{"compound": "Ca₂BiScO₆", "space_group": "P2₁/c", "system": "neutral Sc vacancy, in the scandium-rich limit", "method": "r2SCAN meta-GGA", "unrelaxed defect formation energy [eV]": 15.83, "change in total magnetic moment [μB]": 1}
{"compound": "La2O2Te", "space_group": "I4/mmm", "system": "neutral Te vacancy, Te-rich", "method": "r2SCAN meta-GGA", "unrelaxed defect formation energy [eV]": 4.35, "change in total magnetic moment [μB]": 0.0}
{"compound": "Y₂WO₆ (yttrium oxytungstate)", "space_group": "P2₁2₁2₁", "system": "neutral O vacancy, 4a position, fractional coordinates 0.24, 0.32, 0.02, oxygen-rich environment", "method": "r2SCAN meta-GGA", "unrelaxed defect formation energy [eV]": 5.99, "change in total magnetic moment [μB]": 0.0}
{"compound": "LaTaON₂ (lanthanum tantalum oxynitride)", "space_group": "Fmmm", "system": "neutral N vacancy, Wyckoff site 8g, x = 0.19, y = 0, z = 0, nitrogen-rich environment", "method": "r2SCAN meta-GGA", "remark": "Another defect let the crystal relax to a form that is 4 meV per atom lower, so the crystal is unstable at 0 K, and these numbers are for the undistorted form", "unrelaxed defect formation energy [eV]": 3.43, "change in total magnetic moment [μB]": 1}
{"compound": "ScZr₄Se₈", "space_group": "R3̄m", "system": "neutral Sc vacancy, in the scandium-rich limit", "method": "r2SCAN meta-GGA", "unrelaxed defect formation energy [eV]": 2.87, "change in total magnetic moment [μB]": 0.0}
{"compound": "AlB2-type zirconium boride", "space_group": "P6/mmm", "system": "neutral B vacancy, in the boron-rich limit", "method": "r2SCAN meta-GGA", "unrelaxed defect formation energy [eV]": 3.66, "change in total magnetic moment [μB]": 0.0}
{"compound": "RuB₂ (ruthenium diboride)", "space_group": "Pmmn", "system": "neutral Ru vacancy, in the ruthenium-rich limit", "method": "r2SCAN meta-GGA", "unrelaxed defect formation energy [eV]": 4.67, "change in total magnetic moment [μB]": 0.0}
{"compound": "MnB₄ (manganese tetraboride)", "space_group": "Pnnm", "system": "neutral Mn vacancy, in the manganese-rich limit", "method": "r2SCAN meta-GGA", "unrelaxed defect formation energy [eV]": 4.06, "change in total magnetic moment [μB]": 3.1}
{"compound": "BaMo₃O₁₀ (barium trimolybdate)", "space_group": "P2₁/c", "system": "neutral Mo vacancy, Wyckoff 4e, x = 0.28, y = 0.14, z = 0.6, molybdenum-rich growth conditions", "method": "r2SCAN meta-GGA", "unrelaxed defect formation energy [eV]": 17.79, "change in total magnetic moment [μB]": 2}
{"compound": "Ba5Ti2N6", "space_group": "P-1", "system": "neutral Ba vacancy, site 2i at 0.04 0.22 0.05, Ba-rich", "method": "r2SCAN meta-GGA", "unrelaxed defect formation energy [eV]": 5.43, "change in total magnetic moment [μB]": 2}
{"compound": "SrNiP₂O₇", "space_group": "P2₁/c", "system": "neutral P vacancy, Wyckoff 4e, x = 0.33, y = 0.2, z = 0.02, phosphorus-rich growth conditions", "method": "r²SCAN+U", "unrelaxed defect formation energy [eV]": 16.34, "change in total magnetic moment [μB]": 1}
{"compound": "orthorhombic Gd₂TiO₅", "system": "neutral Ti vacancy, in the titanium-rich limit", "method": "r2SCAN meta-GGA", "unrelaxed defect formation energy [eV]": 16.55, "change in total magnetic moment [μB]": 2}
{"compound": "hexagonal yttrium disilicide", "system": "neutral Y vacancy, in the yttrium-rich limit", "method": "r2SCAN meta-GGA", "unrelaxed defect formation energy [eV]": 3.36}
{"compound": "YFe₄Si₂", "space_group": "Pnnm", "system": "neutral Fe vacancy, Wyckoff site 4g, x = 0.44, y = 0.15, z = 0, iron-rich environment", "method": "r2SCAN meta-GGA", "unrelaxed defect formation energy [eV]": 1.76, "change in total magnetic moment [μB]": -1.6}
{"compound": "Sr₈Co₈O₂₃", "space_group": "I4mm", "system": "neutral Co vacancy, Wyckoff position 4b (0, 0.5, 0.25), in the Co-rich limit", "method": "r²SCAN+U", "unrelaxed defect formation energy [eV]": 5.93, "change in total magnetic moment [μB]": -3.5}
{"compound": "MgRuSn₄", "space_group": "I4/mcm", "system": "neutral Mg vacancy, in the magnesium-rich limit", "method": "r2SCAN meta-GGA", "unrelaxed defect formation energy [eV]": 0.67, "change in total magnetic moment [μB]": 0.0}
{"compound": "molybdenite (moly disulfide)", "space_group": "P6₃/mmc", "system": "neutral Mo vacancy, in the molybdenum-rich limit", "method": "r²SCAN+rVV10", "unrelaxed defect formation energy [eV]": 7.62, "change in total magnetic moment [μB]": 0.0}
{"compound": "La4Si2O7S3", "space_group": "I41/amd", "system": "neutral S vacancy, site 4a at 0 0.75 0.12, S-rich", "method": "r2SCAN meta-GGA", "unrelaxed defect formation energy [eV]": 4.82, "change in total magnetic moment [μB]": 0.0}
{"compound": "B20 iron monosilicide", "system": "neutral Si vacancy, in the silicon-rich limit", "method": "r2SCAN meta-GGA", "unrelaxed defect formation energy [eV]": 2.46, "change in total magnetic moment [μB]": 2.2}
{"compound": "CsPO₂F₂ (caesium difluorophosphate)", "space_group": "Pnma", "system": "neutral Cs vacancy, in the cesium-rich limit", "method": "r2SCAN meta-GGA", "unrelaxed defect formation energy [eV]": 6.79, "change in total magnetic moment [μB]": 1}
{"compound": "C14 HfAl₂", "space_group": "P6₃/mmc", "system": "neutral Al vacancy, 2a position, fractional coordinates 0, 0, 0, aluminum-rich environment", "method": "r2SCAN meta-GGA", "unrelaxed defect formation energy [eV]": 2.29}
{"compound": "Ba₄Ir₃O₁₀", "space_group": "P2₁/c", "system": "neutral Ir vacancy, 2a position, fractional coordinates 0, 0, 0, iridium-rich environment", "method": "r2SCAN meta-GGA", "unrelaxed defect formation energy [eV]": 3.41, "change in total magnetic moment [μB]": 5.1}
{"compound": "rock salt lanthanum monoselenide", "space_group": "Fm3̄m", "system": "neutral La vacancy, in the lanthanum-rich limit", "method": "r²SCAN+rVV10", "unrelaxed defect formation energy [eV]": 2.27}
{"compound": "zinc blende beryllium monosulfide", "space_group": "F4̄3m", "system": "neutral Be vacancy, in the beryllium-rich limit", "method": "r2SCAN meta-GGA", "unrelaxed defect formation energy [eV]": 5.33, "change in total magnetic moment [μB]": 2}